DFT results

InLiSe (No. 39) | hybrid DFT (HSE06) | computed direct gap Eg^dir 1.67 eV
Au₂NaKH₆ (No. 83) | hybrid DFT (HSE06) | computed direct gap Eg^dir 3.16 eV
P2Te4O13 (P21/c) | hybrid DFT (HSE06) | computed direct gap Eg^dir 4.50 eV
InBO₃ (indium(III) borate) (No. 155) | optB86b-vdW | computed direct gap Eg^dir 3.20 eV
BiTeBr (P3m1) | hybrid DFT (HSE06) | computed direct gap Eg^dir 1.72 eV; vs measured: smallest direct gap 0.59 eV (absorption edge)
LiP (lithium monophosphide) (No. 154) | hybrid DFT (HSE06) | computed direct gap Eg^dir 1.19 eV
cubic CaTiO3 (Pm-3m) | hybrid DFT (HSE06) | computed direct gap Eg^dir 3.93 eV | mass per unit volume 3.98 g/cm³ | E_compound − E_competing phases 58 meV per atom; vs measured: CaTiO3 (orthorhombic perovskite, Pnma): smallest direct gap 3.5 eV (Gamma-Gamma, approximate); CaTiO3 (perovskite, Pnma): density 4020 kg/m³
BaSrBe4P4 (P4/mmm) | hybrid DFT (HSE06) | computed direct gap Eg^dir 0.86 eV
BaK₃SbTe (No. 187) | hybrid DFT (HSE06) | computed direct gap Eg^dir 1.54 eV
Ca₂SbO₆H₃ (No. 157) | DFT (r2SCAN) | computed direct gap Eg^dir 3.89 eV
KMgSb (P4/nmm) | hybrid DFT (HSE06) | computed direct gap Eg^dir 1.87 eV | mass per unit volume 3.21 g/cm³
PtTiO4 (Cmmm) | hybrid DFT (HSE06) | computed direct gap Eg^dir 1.34 eV